{"compound": "Ca2HgBr6", "space_group": "C2/m", "system": "free-standing 2D crystal, 3-layer", "method": "r2SCAN+D3(BJ)", "conduction band minimum below the vacuum level [eV]": 4.93}
{"compound": "Rb2ReI6(111) slab", "space_group": "Fm-3m", "system": "t_film = 13.0 Å", "method": "TASK", "remark": "not the ground state", "conduction band minimum below the vacuum level [eV]": 3.64}
{"compound": "NiPbF6(10-10) slab", "space_group": "R-3", "system": "t_film = 4.5 Å", "method": "r2SCAN", "conduction band minimum below the vacuum level [eV]": 6.49}
{"compound": "BaSnNb2O8(100) slab", "space_group": "C2/m", "system": "t_film = 9.0 Å", "method": "r2SCAN", "conduction band minimum below the vacuum level [eV]": 4.30}
{"compound": "BeZnTe2(110) slab", "space_group": "I-42d", "system": "t_film = 10.3 Å", "method": "HSE06", "conduction band minimum below the vacuum level [eV]": 3.19}
{"compound": "Fr2AsOF5(100) slab", "space_group": "I4mm", "system": "t_film = 12.7 Å", "method": "HISS", "conduction band minimum below the vacuum level [eV]": 1.65}
{"compound": "KScTi2O6(001) slab", "space_group": "C2/c", "system": "t_film = 11.7 Å", "method": "PBEsol", "conduction band minimum below the vacuum level [eV]": 2.49}
{"compound": "In2CrTeO8", "space_group": "Cmmm", "system": "(010) surface, 10.3 Å film", "method": "MS0", "conduction band minimum below the vacuum level [eV]": 6.59}
{"compound": "ordered Hg0.5Zn0.5O(11-20) slab", "space_group": "R-3m", "system": "t_film = 4.8 Å", "method": "r2SCAN", "conduction band minimum below the vacuum level [eV]": 4.05}
{"compound": "ScGeBiTe4", "space_group": "R3m", "system": "sheet, 1 layer", "method": "HSE03", "remark": "doubtful", "conduction band minimum below the vacuum level [eV]": 4.90}
{"compound": "HfSnPtSe6", "space_group": "Cm", "system": "free-standing 2D crystal, 2-layer", "method": "r2SCAN+D3(BJ)", "conduction band minimum below the vacuum level [eV]": 4.84}
{"compound": "Cu2SnS3 (dicopper tin trisulfide)", "space_group": "Cmc21", "system": "(100)-oriented surface, t_film = 5.7 Å", "method": "HSE06", "conduction band minimum below the vacuum level [eV]": 4.22}
{"compound": "AgZnVO4(100) slab", "space_group": "I-4", "system": "t_film = 12.6 Å", "method": "HISS", "conduction band minimum below the vacuum level [eV]": 4.03}
{"compound": "Na2TiTeO6(11-20) slab", "space_group": "R-3", "system": "t_film = 10.8 Å", "method": "N12", "conduction band minimum below the vacuum level [eV]": 4.48}
{"compound": "NdTeCl", "system": "(001)-oriented slab, thickness: approx. 8 Å", "method": "HSE06", "remark": "doubtful: this k-mesh is coarse for a metal", "conduction band minimum below the vacuum level [eV]": 4.62}
{"compound": "YAlN2", "space_group": "Pna21", "system": "(100) surface, 11.9 Å film", "method": "r2SCAN+D3(BJ)", "conduction band minimum below the vacuum level [eV]": 1.47}